Calculated properties

- Ti₃CN₂ (P3̄m1, no. 164): PBEsol+SOC formation energy -1.61 eV/atom
- L11 PtCu (R-3m): revPBE formation energy -0.17 eV/atom
- Na2Zn (I4/mcm): SevenNet-0 (machine-learned potential) formation energy 0.02 eV/atom
- TiNbCN (P3m1, no. 156): WC formation energy -0.97 eV/atom